{"formula": "cubic ordered ZnS0.5Se0.5", "sg": "F-43m", "xc": "PBE", "E_f [eV per atom]": -0.78}
{"formula": "fluorite O2Ti", "lab value": "O2Ti (rutile, P42/mnm): formation enthalpy -944 kJ/mol (298 K)", "xc": "LAK", "remark": "doubtful: it includes the strain energy of another functional's geometry", "E_f [eV per atom]": -3.14}
{"formula": "tetragonal GeTa", "sg": "I-4m2", "xc": "PBEsol", "E_f [eV per atom]": 0.24}
{"formula": "monoclinic HfS4V", "sg": "P2/m", "xc": "LDA", "remark": "doubtful: it includes the strain energy of another functional's geometry", "E_f [eV per atom]": -1.28}
{"formula": "orthorhombic AlAs2Ga2P", "sg": "Imm2", "xc": "PBEsol", "E_f [eV per atom]": -0.39}
{"formula": "W2Se3Te", "sg": "C2/m", "xc": "LDA", "remark": "doubtful: it includes the strain energy of another functional's geometry", "E_f [eV per atom]": -0.42}
{"formula": "Cd4P6ICl", "sg": "C2", "xc": "PET-OMat-S (machine-learned potential)", "E_f [eV per atom]": -0.33}
{"formula": "hexagonal AgMo", "sg": "P-6m2", "xc": "r2SCAN", "E_f [eV per atom]": 0.56}
{"formula": "rhombohedral Bi2MgSn", "sg": "R3m", "xc": "PBE", "E_f [eV per atom]": 0.02}
{"formula": "hexagonal Co3P2Sc", "sg": "P6/mmm", "xc": "PBE", "E_f [eV per atom]": -0.77}
{"formula": "tetragonal Co2NbRh", "sg": "P4/mmm", "xc": "LDA", "remark": "doubtful: it includes the strain energy of another functional's geometry", "E_f [eV per atom]": -0.31}
{"formula": "cubic CGeO4", "sg": "F-43m", "xc": "LAK", "E_f [eV per atom]": -1.07}
{"formula": "tetragonal Cu2Ge2Th", "sg": "P4/nmm", "xc": "r2SCAN+SOC", "E_f [eV per atom]": -0.52}
{"formula": "orthorhombic ordered Hf0.25Zr0.75O2", "sg": "Pmmm", "xc": "PBEsol", "remark": "doubtful: it includes the strain energy of another functional's geometry", "E_f [eV per atom]": -3.50}
{"formula": "monoclinic Cu3F6Li2", "sg": "C2/m", "xc": "SevenNet-0 (machine-learned potential)", "E_f [eV per atom]": -1.75}
{"formula": "tetragonal O9SnSr3Ti2", "sg": "P4/mmm", "xc": "PBE", "E_f [eV per atom]": -2.81}
{"formula": "rhombohedral ordered Zr0.5Ti0.5N", "sg": "R-3m", "xc": "PBE", "E_f [eV per atom]": -1.71}
{"formula": "trigonal ordered GaTe0.25Se0.5S0.25", "sg": "P3m1", "case": "P3m1 order with 12% unlike pairs", "xc": "PBEsol+D3(BJ)", "E_f [eV per atom]": -0.48}
{"formula": "Li2AgAl", "sg": "F-43m", "xc": "PBE", "E_f [eV per atom]": -0.26}
{"formula": "KScZr2O6", "sg": "Amm2", "xc": "LAK", "E_f [eV per atom]": -3.38}
{"formula": "tetragonal NbO4Sc", "sg": "P-4m2", "xc": "RPBE", "remark": "doubtful: it includes the strain energy of another functional's geometry", "E_f [eV per atom]": -2.89}
{"formula": "CsCl-type MoTa", "xc": "PBEsol", "E_f [eV per atom]": -0.19}
{"formula": "trigonal Co2MoRh", "sg": "P3m1", "xc": "SevenNet-0 (machine-learned potential)", "E_f [eV per atom]": 0.06}
{"formula": "tetragonal Co3Ni3Pt2", "sg": "P-4m2", "xc": "LDA", "E_f [eV per atom]": -0.04}
{"formula": "hexagonal AlCHfV", "sg": "P-6m2", "case": "P3m1 order with 0% unlike pairs", "xc": "r2SCAN", "remark": "doubtful: it includes the strain energy of another functional's geometry", "E_f [eV per atom]": -0.62}
{"formula": "monoclinic AsIn5NP3", "sg": "Cc", "case": "Cc order with 42% unlike pairs", "xc": "PET-OMat-S (machine-learned potential)", "E_f [eV per atom]": -0.11}
{"formula": "orthorhombic Cs2O3Pb", "sg": "Cmcm", "xc": "r2SCAN", "remark": "doubtful: it includes the strain energy of another functional's geometry", "E_f [eV per atom]": -1.38}
{"formula": "Ni2SSe", "sg": "P-6m2", "xc": "PBEsol", "E_f [eV per atom]": -0.32}
{"formula": "ReS4W", "case": "freestanding sheet", "xc": "r2SCAN", "E_f [eV per atom]": -0.60}
{"formula": "tetragonal Fe2NiRh", "sg": "P4/mmm", "xc": "PET-OMat-S (machine-learned potential)", "E_f [eV per atom]": 0.00}
{"formula": "Hf4VCr2N7", "sg": "C2/m", "xc": "r2SCAN", "remark": "doubtful: it includes the strain energy of another functional's geometry", "E_f [eV per atom]": -1.49}
{"formula": "4H-SZn", "case": "started as P63mc (form 2)", "lab value": "SZn (phase not stated): formation enthalpy -201.7 kJ/mol (298 K)", "xc": "MACE-MPA-0+D3(BJ) (machine-learned potential)", "E_f [eV per atom]": -0.87}